{"compound": "KCdTiCl6", "space_group": "C2/c", "method": "HSE06", "calculated least direct gap [eV]": 2.84}
{"compound": "CsIr(SO4)2", "space_group": "C2/m", "method": "HSE06", "calculated least direct gap [eV]": 3.68, "calculated band gap with spin-orbit coupling [eV]": 3.66, "calculated least direct gap with spin-orbit coupling [eV]": 3.68}
{"compound": "Y6UO12", "space_group": "R-3", "method": "HSE06", "calculated least direct gap [eV]": 3.80, "calculated band gap with spin-orbit coupling [eV]": 3.64, "calculated least direct gap with spin-orbit coupling [eV]": 3.67}
{"compound": "Sr2EuReO6", "space_group": "C2/m", "method": "HSE06", "calculated least direct gap [eV]": 0.41}
{"compound": "HgRuF6", "space_group": "P-1", "method": "r2SCAN", "calculated least direct gap [eV]": 0.46, "calculated band gap with spin-orbit coupling [eV]": 0.34}
{"compound": "Li2BeGeO4", "space_group": "I-4", "method": "HSE06", "calculated least direct gap [eV]": 6.53, "calculated band gap with spin-orbit coupling [eV]": 6.53}
{"compound": "Rb2YP2S7", "space_group": "C2", "method": "HSE06", "calculated least direct gap [eV]": 3.26, "calculated band gap with spin-orbit coupling [eV]": 3.25}
{"compound": "LiCd2GaSe4", "space_group": "I-4", "method": "HSE06", "calculated least direct gap [eV]": 2.29, "calculated band gap with spin-orbit coupling [eV]": 2.15, "calculated least direct gap with spin-orbit coupling [eV]": 2.15}
{"compound": "CsKNpO4", "space_group": "I4mm", "method": "r2SCAN", "calculated least direct gap [eV]": 1.66, "calculated band gap with spin-orbit coupling [eV]": 1.13}
{"compound": "SrIBr2", "space_group": "C2/m", "method": "HSE06", "calculated least direct gap [eV]": 2.73, "calculated band gap with spin-orbit coupling [eV]": 2.58, "calculated least direct gap with spin-orbit coupling [eV]": 2.60}
{"compound": "In2GaNpCl6", "space_group": "R3", "method": "r²SCAN+U", "calculated least direct gap [eV]": 2.79, "calculated band gap with spin-orbit coupling [eV]": 2.61}
{"compound": "Cr(PO4)F", "space_group": "P-1", "method": "HSE06", "calculated least direct gap [eV]": 1.52}